Computed values

BaRh2In5 [Immm], (010) surface, 19.5 Å film | LDA | calculated band gap Eg 0.0 eV
NaCl-type BiGd, (001) surface plane, slab thickness = 12.6 Å | WC | magnetic moment 3.5 μB per atom
CaLa9Y2 [P4/mmm] | r2SCAN+SOC | DOS within ~0.4 eV of EF 1.469 states/eV per atom
Mn4FePt3 [Pmmm] | vdW-DF2 | DOS within ~0.4 eV of EF 0.959 states/eV per atom | spin polarization near the Fermi level 15.96 % | maximum spin magnetic moment on a single atom 3.498 μB
SnNiCoZr [F-43m, #216] | PBEsol | volume per atom 15 Å^3/atom
Mo2SSe2Te [C2/m, #12], 2D slab, number of layers: 2 | MGGAC | E_vac − E_CBM 4.8 eV
Sc6As2S [C2/m, #12] | BEEF-vdW | volume per atom 20 Å^3/atom
SnNb6S8 [P-3, #147], Cl_S center (4-fold site), substituted fraction x = 1/24 | N12 (remark: doubtful: it includes the strain energy of another functional's geometry) | substitution energy 1.0 eV
Pd2La2Ge [P4/mbm, #127], (101) surface plane, slab thickness = 10.6 Å | PBEsol | DOS within ~0.2 eV of EF 0.577 states/eV per atom
CrCoAs2 [Pmn21, #31], (100) surface plane, slab thickness = 3.5 Å | PBEsol | magnetic moment 0.5 μB per atom
Ga2In4PAs5 [Pmm2, #25] | HSE06 | calculated widest DOS gap near the Fermi level EF 0.669 eV | calculated occupied-unoccupied gap 0.669 eV
ilmenite-type MnNaCl3, (10-11) surface plane, slab thickness = 21.6 Å | HSE12s | maximum spin magnetic moment on a single atom 4.670 μB